Simulation summary

NiGe2 (nickel digermanide) [C2/m]; SG4; volume: 14.7 Å³/atom
In2BiSe [P4/mmm]; DFT (PBEsol); formation energy: -0.19 eV/atom